{"formula": "InGaZnO4", "sg": "P2/m, no. 10", "case": "complex formed by O-site N and Ga-site Sn, ordered cations, ground-state configuration in each charge state", "xc": "HSE06", "remark": "the supercell may bias an open shell's anisotropy; not checked against measurements", "slope of the formation energy with tensile biaxial strain in the (001) plane (charge +1, Fermi level at the valence band top) [meV/%]": 17, "slope of the formation energy with tensile strain under uniaxial stress along [100] (charge +1, Fermi level at the valence band top) [meV/%]": -1}
{"formula": "SiO2 (amorphous, 4.1 surface OH per nm²)", "case": "C atom (in a molecule with no bond to the surface; bonded to 3 H and Hf; C-Hf 2.27 Å) of intact adsorbed HfCp2Me2, coverage = 0.69/nm2", "xc": "PBEsol ΔSCF on r2SCAN+rVV10 geometries", "remark": "not checked against measurements; one small patch, and a learned potential made the glass; the surface is metastable, as it has a lower form", "core-level C 1s binding-energy shift (relative to C bonded to 3 H and Hf in gaseous HfCp2Me2) [eV]": 0.12}